DFT results

Substitutional tin on the germanium site in Ge7Si9 in Pm, monoclinic (site 1a at 0.63 0 0.63, in the growth that favours it most) was studied in r²SCAN with HSE06 band edges, where its formation energy with the Fermi level at midgap equals 0.44 eV.

Substitutional iodine on the selenium site in cobalt phosphoselenide (CoPSe) in Pbca, orthorhombic (in the growth that favours it most) was studied in r²SCAN with HSE06 band edges (remark: further charges may be stable), where its formation energy with the Fermi level at midgap equals 2.57 eV.

Substitutional strontium on the silver site in Ag2Al2Te3S in C2, monoclinic (in the growth that favours it most) was studied in r²SCAN+rVV10 with HSE06 band edges, where its formation energy with the Fermi level at midgap equals 1.84 eV.

A hydrogen interstitial in HgCdTe2 in P-4m2, tetragonal (in the growth that favours it most) was studied in r²SCAN+rVV10 with HSE06 band edges, where its formation energy with the Fermi level at midgap equals 1.43 eV.